First-principles data

[HSE06] Ba2AgO4 in I4/mmm, (001) surface, 19.3 Å film: calculated VBM–CBM gap = 0.00 eV
[HSE06] monoclinic ordered Ga₀.₆Al₀.₄P (100) surface in C2, No. 5, thickness t = 4.3 Å: electron affinity = 3.91 eV